With r²SCAN, we obtain for LaMg2Sn2 (I4/mmm, tetragonal) an imaginary part of the interband dielectric function at 3 eV of 15 and an imaginary part of the interband dielectric function at 5 eV of 6.9.

Calculations on TiCu5Ga2 (P4/mmm) with r²SCAN yield an imaginary part of the interband dielectric function at 0.5 eV of 44, an imaginary part of the interband dielectric function at 0.75 eV of 28, an imaginary part of the interband dielectric function at 1 eV of 29, an imaginary part of the interband dielectric function at 1.25 eV of 27, an imaginary part of the interband dielectric function at 1.5 eV of 22 and an imaginary part of the interband dielectric function at 2 eV of 16.